Computed values

r²SCAN predicts that a substitutional aluminum impurity at the silicon site next to a carbon self-interstitial in 4H-SiC in P6_3mc (4H polytype, charge +1, Cs symmetry, local vibrational mode: the only one, mainly a stretch of C-C) has an isotope shift of the harmonic wavenumber (¹³C in place of ¹²C at the defect's C) of -35.7 cm-1 and an isotope shift of the harmonic wavenumber (¹³C in place of ¹²C at a C 1.25 Å from the defect's C) of -35.1 cm-1. r²SCAN gives a substitutional magnesium impurity at the hafnium site next to a substitutional nitrogen impurity at the oxygen site in monoclinic HfO2 in P2_1/c (charge +2, at a 3-fold site of O, C1 symmetry, local vibrational mode: the 2nd highest of 2, an asymmetric O-N-O stretch) (remark: its lab check passed, but had no case like this) an isotope shift of the harmonic wavenumber (¹⁵N in place of ¹⁴N at the defect's N) of -15.9 cm-1 and an isotope shift of the harmonic wavenumber (¹⁸O in place of ¹⁶O at an O 1.38 Å from the defect's N) of -15.9 cm-1.